Calculations on a surface Hf atom (bonded to 5 O, and to N of the adsorbate; 0.6 Å below the adsorbate-free surface's top heavy atom; one of 2 alike) beside reacted Ta(NMe2)5 (split into C8H24N4Ta (on Hf and O) and C2H6N (on Hf)) on bare monoclinic HfO2(001) (coverage 0.95 per nm²) with PBEsol ΔSCF on r2SCAN+rVV10 geometries (remark: its lab check passed, but had no case like this; the surface is metastable, as it has a lower form; includes a rearrangement of the slab; its calibration, in a metal, may not carry over; other products may be lower; less sure for a transition metal in a compound) yield a BE(Hf 4f7/2) relative to E_vac of the surface prior to adsorption (single-line experimental calibration) of 21.31 eV.